First-principles data

formula, system, theory, remark, result
amorphous In-Ga-Zn oxide (In:Ga:Zn = 2:1:2), "O atom (bonded to 1 In, 1 Ga and 2 Zn at 1.97 to 2.12 Å), defect-free, quenched sample 4", r2SCAN, such values missed their lab check; a learned potential made the glass, electric quadrupole coupling constant C_Q of the O-17 nucleus 2.19 MHz; EFG asymmetry parameter η 0.52
amorphous InGaZnO4 (cooled at 270 K/ps), "O atom (neighbours Ga at 1.86 Å (which has 4 O), Ga at 1.93 Å (3 O), Zn at 2.06 Å (5 O), In at 2.51 Å (5 O); 2.58 Å from the defect) at an O vacancy holding one H (charge +1; as H on metal; the missing O was bonded to 2 In, 1 Ga and 1 Zn; nearest metals Ga at 1.8 Å, Zn at 2.2 Å, In at 2.6 Å, In at 2.8 Å and Ga at 3.3 Å)", r2SCAN, such values missed their lab check; a learned potential made the glass, electric quadrupole coupling constant C_Q of the O-17 nucleus 2.84 MHz; EFG asymmetry parameter η 0.53
a-In–Ga–Zn–O with cation ratio In:Ga:Zn = 2:2:1, "O atom (bonded to 2 In and 2 Ga at 1.88 to 2.45 Å), defect-free, quenched sample 6", r2SCAN, such values missed their lab check; a learned potential made the glass, electric quadrupole coupling constant C_Q of the O-17 nucleus 4.44 MHz; EFG asymmetry parameter η 0.55
amorphous Ga-Zn oxide (Ga:Zn = 1:2), "O atom (bonded to 1 Ga and 2 Zn at 1.83 to 2.02 Å), defect-free, quenched sample 1", r2SCAN, such values missed their lab check; a learned potential made the glass, electric quadrupole coupling constant C_Q of the O-17 nucleus 4.88 MHz; EFG asymmetry parameter η 0.22
amorphous In-Zn oxide (In:Zn = 1:3), "O atom (bonded to 4 Zn; 3.81 Å from the defect) at an O vacancy holding one H (charge +1; as H on metal; the missing O was bonded to 1 In and 3 Zn; nearest metals Zn at 1.9 Å, In at 2.1 Å, Zn at 2.3 Å, Zn at 2.8 Å and Zn at 3.2 Å)", HSE06 on r²SCAN geometries, such values missed their lab check; a learned potential made the glass, electric quadrupole coupling constant C_Q of the O-17 nucleus 1.41 MHz
a-In–Ga–Zn–O with cation ratio In:Ga:Zn = 1:1:2, "O atom (bonded to 1 In and 3 Zn at 1.88 to 2.38 Å), defect-free, quenched sample 6", r²SCAN with semicore states, such values missed their lab check; a learned potential made the glass, electric quadrupole coupling constant C_Q of the O-17 nucleus 1.11 MHz
amorphous indium gallium oxide with an atomic In:Ga ratio of 1:5, "O atom (bonded to 2 In and 2 Ga; 3.07 Å from the defect) at interstitial H (charge -1; as H on metal; nearest metals Ga at 1.6 Å, Ga at 2.0 Å, Ga at 2.4 Å, In at 3.1 Å and Ga at 3.2 Å)", LAK on r²SCAN geometries, "such values missed their lab check; a learned potential made the glass; usually not the lowest form at this charge; the sign means little, as η is near 1", electric quadrupole coupling constant C_Q of the O-17 nucleus -1.56 MHz
amorphous In-Ga-Zn oxide (In:Ga:Zn = 4:1:1), "O atom (bonded to 3 In; 3.71 Å from the defect) at an O vacancy holding one H (charge -1; as H on metal; the missing O was bonded to 1 In and 2 Ga; nearest metals Zn at 1.7 Å, In at 1.8 Å, In at 2.3 Å, In at 2.4 Å and Ga at 3.5 Å)", LAK on r²SCAN geometries, "such values missed their lab check; a learned potential made the glass; metals trap two of the electrons, and in HSE06 such forms are almost never as stable as charge +1", electric quadrupole coupling constant C_Q of the O-17 nucleus 4.99 MHz